Simulation summary

CCSD(T)//ωB97X-D3(BJ) predicts that the gas-phase ligand exchange SiHCl3 + BH3 → SiH2Cl2 + BH2Cl (remark: not checked against measurements) has a heat of reaction ΔH at 298 K of -5.5 kJ/mol.